ScF₃(100) surface at its five-coordinated site, reaction Sc(OH)3* → Sc vacancy + Sc(OH)3(g) at a top Sc atom (originally bonded to 5 F), cell area 1.62 nm²
functional: HSE06-D3(BJ)//r²SCAN+rVV10
remark: not checked against measurements; includes a rearrangement of the surface; the vacancy's form may be peculiar to r2SCAN+rVV10
etch product desorption energy: 6.05 eV